- LaAlSi2 [P-3m1], (10-12) surface: r2SCAN meta-GGA work function φ 3.5 eV
- zinc aluminum sulfide Zn3Al2S6 [R3, rhombohedral], (11-23) slab: r2SCAN meta-GGA surface energy 0.6 J/m2
- scandium palladium boride ScPd2B [P6_222, hexagonal]: r2SCAN meta-GGA D_calc 7.50 g/cc, energy relative to competing phases 151 meV per atom, cohesive energy (E_coh) 5.27 eV/atom, DOS(EF) 0.19 per eV per atom
- wurtzite GaN [P63mc]: the RPA on formation and cohesion (on r²SCAN's orbitals) ACFDT-RPA formation energy -0.64 eV/atom, atomisation energy per atom within the random phase approximation (RPA) 4.38 eV/atom; vs expt.: formation enthalpy -37.7 kcal/mol (N2 equilibrium pressure), cohesive energy 4.53 eV per atom (wurtzite)
- rubidium indium telluride RbInTe2 [I4/mcm, tetragonal]: r²SCAN+rVV10 G 13 GPa, Young modulus 33 GPa
- bismuth tantalum oxide Bi7Ta3O18 [P1, triclinic]: HSE06 hybrid DFT calculated energy gap 3.7 eV
- calcium platinum silicide CaPt2Si2 [P4/nmm, tetragonal]: r2SCAN meta-GGA D_calc 9.30 g/cc, cohesive energy (E_coh) 5.57 eV/atom, DOS(EF) 0.406 per eV per atom
- BeCaHP [P3m1, trigonal]: the RPA on formation and cohesion (on r²SCAN's orbitals) ACFDT-RPA formation energy -0.87 eV/atom, atomisation energy per atom within the random phase approximation (RPA) 3.48 eV/atom
- rubidium lead fluoride RbPb2F5 [I4/mcm, tetragonal]: r²SCAN+rVV10 volume 18 Å³/atom
- Ga2SeSi(100) slab [I-42d, tetragonal]: r2SCAN meta-GGA surface energy 0.8 J/m2
- Ga3AlN4 [Pm], (013) surface: r2SCAN meta-GGA surface energy 2.1 J/m2
- HfSiO4 [I41/amd]: HSE06 hybrid DFT calculated minimum direct band gap 7.63 eV
- intermetallic Y3Ni [Pnma, orthorhombic]: r2SCAN meta-GGA G 20 GPa, Young modulus 53 GPa
- intermetallic Fe5CoGa2 [R3m, rhombohedral]: r2SCAN meta-GGA (remark: the crystal is unstable) exothermicity of reaction with solid S 2.587 eV per S atom
- intermetallic MnFe(102) slab [Pmma, orthorhombic]: r2SCAN meta-GGA surface energy 2.0 J/m2
- lithium strontium niobium oxide Li2Sr2Nb3O10 [I4/mmm, tetragonal], (100) slab: r2SCAN meta-GGA work function φ 2.4 eV
- intermetallic LaZnAl3 [I4mm, tetragonal]: r2SCAN meta-GGA D_calc 4.67 g/cc, energy relative to competing phases -17 meV per atom, cohesive energy (E_coh) 3.71 eV/atom, DOS(EF) 0.27 per eV per atom
- LiNO3 (lithium nitrate) [R-3c, rhombohedral]: r²SCAN+rVV10 D_calc 2.48 g/cc, energy relative to competing phases -278 meV per atom, cohesive energy (E_coh) 4.08 eV/atom; vs expt.: density 2.38 g/cm³ (given as specific gravity)
- K2NaAs [P63/mmc]: HSE06 hybrid DFT calculated minimum direct band gap 0.75 eV
- intermetallic CeNi6Zn6 [Immm, orthorhombic]: the RPA on formation and cohesion (on r²SCAN's orbitals) ACFDT-RPA formation energy -0.312 eV/atom
- SbPS4 [P-1]: diffusion Monte Carlo on cohesion (with LDA's fixed nodes, against r²SCAN+rVV10) diffusion Monte Carlo correction to the cohesive energy -0.20 eV/atom
- Ir3Ge [I4/mcm], (101) surface: r2SCAN meta-GGA surface energy 2.1 J/m2
- AsBr6KRb2 [Fm-3m, cubic]: AFQMC on cohesion (against r²SCAN) AFQMC correction to E_coh 0.07 eV/atom
- intermetallic MgCoGa [P4_122, tetragonal]: r2SCAN meta-GGA volume 15 Å³/atom
- cubic magnesium germanide: r²SCAN0 volume 21 Å³/atom
- zinc beryllium telluride ZnBe3Te4 [I-42m, tetragonal]: r²SCAN+rVV10 G 37 GPa, Young modulus 92 GPa
- Ti2Ta3B6 [Cmmm]: r2SCAN meta-GGA formation energy per atom -0.9 eV/atom
- intermetallic SmNiGa4 [Cmcm, orthorhombic]: DFT (PBEsol) (remark: 4f levels left out) calculated energy gap 0.0 eV
- Mn2CoSi [I-4m2], (112) surface: r2SCAN meta-GGA work function φ 4.5 eV
- barium calcium phosphide BaCa2P2 [P-3m1, trigonal]: diffusion Monte Carlo on cohesion (with LDA's fixed nodes) cohesive energy E_coh from diffusion quantum Monte Carlo 3.85 eV/atom
- hafnium molybdenum nitride Hf3MoN4 [Pm-3m, cubic]: r2SCAN meta-GGA G 147 GPa, Young modulus 376 GPa
- Ti2SnO6 [Pbcn], (311) surface: r²SCAN+U+rVV10 surface energy 1.4 J/m2